Calculated properties

crystal & symmetry & theory & result \\
\hline
tetragonal Mg$_2$NbRh$_3$ & P4/mmm, No. 123 & r2SCAN & interband ε2 (0.5 eV) 58; interband ε2 (0.75 eV) 45; interband ε2 (1 eV) 51; interband ε2 (1.25 eV) 45; interband ε2 (1.5 eV) 28; interband ε2 (2 eV) 17 \\
Au8Zn2Si & Immm & r2SCAN & interband ε2 (3 eV) 8.2; interband ε2 (5 eV) 4.9 \\
Mg4ScS5 & I4/mmm & r2SCAN & interband ε2 (0.5 eV) 0.06; interband ε2 (0.75 eV) 1.3; interband ε2 (1 eV) 0.69; interband ε2 (1.25 eV) 1.8; interband ε2 (1.5 eV) 1.0; interband ε2 (2 eV) 0.90 \\
rhombohedral Ca$_2$PdZn$_{16}$ & R3m, No. 160 & r2SCAN & interband ε2 (3 eV) 12; interband ε2 (5 eV) 4.8 \\
Pd3Pt4Zn & C2/m & r2SCAN & interband ε2 (0.5 eV) 129; interband ε2 (0.75 eV) 60; interband ε2 (1 eV) 42; interband ε2 (1.25 eV) 37; interband ε2 (1.5 eV) 28; interband ε2 (2 eV) 19 \\
tetragonal In$_2$LaRh$_2$ & P4/nmm, No. 129 & r2SCAN & interband ε2 (3 eV) 8.0; interband ε2 (5 eV) 5.9 \\
Sc2RuBi & P4/mmm & r2SCAN & interband ε2 (0.5 eV) 55; interband ε2 (0.75 eV) 36; interband ε2 (1 eV) 31; interband ε2 (1.25 eV) 27; interband ε2 (1.5 eV) 26; interband ε2 (2 eV) 19 \\
hexagonal dichromium phosphide (Cr$_2$P) & P$\bar{6}$2m, No. 189 & r2SCAN & interband ε2 (3 eV) 17; interband ε2 (5 eV) 8.3 \\
tetragonal Ga$_2$In & I4/mmm, No. 139 & r2SCAN & interband ε2 (0.5 eV) 105; interband ε2 (0.75 eV) 60; interband ε2 (1 eV) 45; interband ε2 (1.25 eV) 43; interband ε2 (1.5 eV) 45; interband ε2 (2 eV) 16 \\
PtAlSe4 & P2/m & r2SCAN+rVV10 & interband ε2 (0.5 eV) 4.9; interband ε2 (0.75 eV) 5.6; interband ε2 (1 eV) 5.5; interband ε2 (1.25 eV) 9.0; interband ε2 (1.5 eV) 9.0; interband ε2 (2 eV) 7.9 \\
TmPdGa2 & Cmcm & r2SCAN & interband ε2 (3 eV) 11; interband ε2 (5 eV) 10 \\
tetragonal AlMnRu$_2$ & P4/mmm, No. 123 & r2SCAN & interband ε2 (0.5 eV) 53; interband ε2 (0.75 eV) 42; interband ε2 (1 eV) 31; interband ε2 (1.25 eV) 32; interband ε2 (1.5 eV) 30; interband ε2 (2 eV) 19 \\